{"compound": "rhombohedral Ir4GeSi3", "space_group": "R3", "method": "SevenNet-0 (machine-learned potential)", "average volume per atom [Å3/atom]": 14.0}
{"compound": "MnFe6Pt", "space_group": "P4/mmm", "method": "DFT (PBE)", "remark": "doubtful: it includes the strain energy of another functional's geometry", "E_form [eV per atom]": 0.03}
{"compound": "orthorhombic NbMo3C2N2", "space_group": "Pmm2", "method": "DFT-LDA", "remark": "doubtful: it includes the strain energy of another functional's geometry", "E_form [eV per atom]": -0.74}
{"compound": "monoclinic Nb8As3P5", "space_group": "Cm", "system": "+2% equibiaxial strain in (001)", "method": "DFT (PBEsol)", "E_strain [meV per atom]": 11.72, "mean in-plane stress σ∥ (positive = tensile) [GPa]": 5.734}
{"compound": "MgPbO2", "system": "nanosheet", "method": "RPBE", "computed bandgap energy [eV]": 2.56}
{"compound": "B2 LiAg", "method": "DFT (PBEsol)", "density of states within about 0.2 eV of the Fermi energy [states/eV per atom]": 0.297, "⟨vF⟩ [10⁵ m/s]": 10.12}
{"compound": "monoclinic CaPbHfTiO6", "space_group": "Pm", "system": "at 6 GPa", "method": "hybrid DFT (HSE06)", "remark": "doubtful: the cells may differ in a second way, such as a distortion that only some of them made, so their differences needn't come from the stated change", "computed bandgap energy [eV]": 3.59}
{"compound": "HMnO2", "space_group": "Pnma", "method": "DFT (PBE)", "remark": "doubtful: the cell's symmetry or starting geometry may have kept it from a lower structure", "density of states within about 0.4 eV of the Fermi energy [states/eV per atom]": 0.319}